Formula, Space group, Method, CIE L*, a*, b* (CIELAB color), C* value in CIELAB color space
PtCu₂Au₅, "Pbam, No. 55", DFT-r2SCAN, 82, 2, 7, 7